| compound | case | method | remark | result |
|---|---|---|---|---|
| near-interface O vacancy in interface model 2 of SiO2 on Si(001) | 1.4 Å into the Si from interface 1, total charge 0, reaction: Si-Si + H2O → Si-OH + H-Si | HSE06 + transition-state theory with a kT/h prefactor | one path at one site in one model; may include a change elsewhere in the stack; not checked against measurements | order of magnitude, log10(k/s⁻¹), of the forward rate with zero-point vibrational energy correction at 125 °C -3.0; order of magnitude, log10(k/s⁻¹), of the forward rate with zero-point vibrational energy correction at 400 °C 3.7; log10 k_r (s⁻¹, ZPE-corrected, T = 125 °C) -3.9; log10 k_r (s⁻¹, ZPE-corrected, T = 400 °C) 3.2 |
| near-interface dangling-bond defect on a Si atom bonded to three O atoms, in SiO2 on the polar (0001)/(000-1) surfaces of 4H-SiC | 4.6 Å into the amorphous SiO2 from interface 1, the Si face, (0001), of 4H-SiC against SiO2, total charge 0, reaction: Si• + H2 → Si-H + H | r2SCAN + transition-state theory with a kT/h prefactor | one path at one site in one model; the same calculation in HSE06 missed its lab check | order of magnitude, log10(k/s⁻¹), of the forward rate with zero-point vibrational energy correction at 125 °C 8.6; order of magnitude, log10(k/s⁻¹), of the forward rate with zero-point vibrational energy correction at 400 °C 10.6 |